First-principles data

Formula; Space group; Theory; Remark; Result
NbNiAl; Amm2; r2SCAN meta-GGA; the magnetic order is undecided; "maximum on-site magnetic moment 0.45 Bohr magnetons; magnetisation μ_0M 0.18 T; magnitude of the spin polarization at the Fermi level 0.00 %; energy gain of the FM state over the most stable alternative spin configuration 0.0 meV per magnetic atom"
NaSr9Fe5Mo5O30; I-4; r2SCAN+U; -; "maximum on-site magnetic moment 3.98 Bohr magnetons; magnetisation μ_0M 0.00 T; energy gain of the FM state over the most stable alternative spin configuration -2 meV per magnetic atom"